Computed values

[DFT-r2SCAN] heavily Cd-doped InAlP2 (P-4m2) with 6.25% substitution on the Al sublattice (6.8×10²⁰ cm⁻³), atomically ordered alloy, neutral dopants on a regular lattice, r2SCAN cell of the dopant-free crystal, SOC off (remark: the same calculation in HSE06 missed its lab check): calculated shift in bandgap energy from the undoped to the doped crystal (host-like band edges) = -0.011 eV
[LAK on r2SCAN geometries] InGaZnO4 (R3m) with Ta on 6.25% of the Zn sites (7.7×10²⁰ cm⁻³), crystal with Ga and Zn in separate layers, periodic array of neutral dopants, at the undoped r2SCAN lattice, site symmetry m, no spin-orbit coupling (remark: the same calculation in HSE06 missed its lab check): calculated shift in bandgap energy from the undoped to the doped crystal (host-like band edges) = 0.009 eV
[TASK on r2SCAN geometries] heavily aluminum-doped GaN (P63mc, 2.78% of the gallium replaced, 1.2×10²¹ dopant atoms/cm³), without spin-orbit coupling, periodic arrangement of neutral dopant atoms, undoped bulk r2SCAN cell dimensions (remark: the same calculation in HSE06 missed its lab check): calculated shift in bandgap energy from the undoped to the doped crystal (host-like band edges) = 0.051 eV
[LAK on r2SCAN geometries] heavily Ge-doped InAlP2 (P-4m2) with 3.12% substitution on the Al sublattice (3.4×10²⁰ cm⁻³), atomically ordered alloy, neutral dopants on a regular lattice, r2SCAN cell of the dopant-free crystal, SOC off (remark: not checked against measurements; other states lie between the host-like edges): calculated shift in bandgap energy from the undoped to the doped crystal (host-like band edges) = -0.004 eV
[LAK on r2SCAN geometries] diamond-structure Ge (Fd-3m) in which Se replaces 1.56% of the atoms (N_Se = 6.8×10²⁰ cm⁻³), periodic charge-neutral doping, pristine r2SCAN lattice constants, SOC not included, using the L-valley conduction band edge (remark: not checked against measurements; its carriers are neither clearly free nor bound): calculated shift in bandgap energy from the undoped to the doped crystal (host-like band edges) = -0.023 eV
[LAK on r2SCAN geometries] SiGe (space group F-43m) doped with 7.3×10²⁰ cm⁻³ O occupying 3.12% of the Ge sublattice, ordered alloy, periodic array of neutral dopants, at the undoped r2SCAN lattice, site symmetry mm2, no spin-orbit coupling (remark: not checked against measurements; other states lie between the host-like edges): calculated shift in bandgap energy from the undoped to the doped crystal (host-like band edges) = 0.055 eV
[LAK on r2SCAN geometries] AlSb (space group F-43m) doped with 5.4×10²⁰ cm⁻³ Mg occupying 3.12% of the Al sublattice, periodically arranged neutral impurities, cell dimensions from r2SCAN+rVV10 for the undoped crystal, no spin-orbit interaction (remark: the same calculation in HSE06 missed its lab check): calculated shift in bandgap energy from the undoped to the doped crystal (host-like band edges) = -0.027 eV
[DFT-r2SCAN] anatase TiO2 (I41/amd) with Sn on 1.56% of the Ti sites (4.6×10²⁰ cm⁻³), periodic array of neutral dopants, at the undoped r2SCAN lattice, no spin-orbit coupling (remark: the same calculation in HSE06 missed its lab check): calculated shift in bandgap energy from the undoped to the doped crystal (host-like band edges) = 0.028 eV
[r2SCAN on r2SCAN+rVV10 geometries] Br-doped 2H-MoS2 (P63/mmc) with 1% of S sites substituted (3.7×10²⁰ cm⁻³), bulk vdW solid, neutral dopant array, undoped-host lattice parameters from r2SCAN+rVV10, site point group m, SOC off (remark: not checked against measurements; another form is close in energy, and other methods may prefer it; other states lie between the host-like edges): calculated shift in bandgap energy from the undoped to the doped crystal (host-like band edges) = -0.014 eV
[DFT-r2SCAN] InP (space group F-43m) doped with 6.1×10²⁰ cm⁻³ Ti occupying 3.12% of the In sublattice, periodic array of neutral dopants, undoped r2SCAN+rVV10 lattice, site symmetry -42m, no SOC (remark: not checked against measurements; another form is close in energy, and other methods may prefer it; other states lie between the host-like edges): calculated shift in bandgap energy from the undoped to the doped crystal (host-like band edges) = 0.156 eV
[DFT-r2SCAN] AlP (F-43m) with C on 6.25% of the Al sites (1.5×10²¹ cm⁻³), periodic array of neutral dopants, at the undoped r2SCAN lattice, no spin-orbit coupling (remark: not checked against measurements): calculated shift in bandgap energy from the undoped to the doped crystal (host-like band edges) = -0.066 eV
[TASK on r2SCAN geometries] P6_3mc InN with a substitutional Sn_In concentration of 8.9×10²⁰ cm⁻³ (2.78% of In sites), without spin-orbit coupling, periodic arrangement of neutral dopant atoms, undoped bulk r2SCAN cell dimensions (remark: the same calculation in HSE06 missed its lab check): calculated shift in bandgap energy from the undoped to the doped crystal (host-like band edges) = -0.073 eV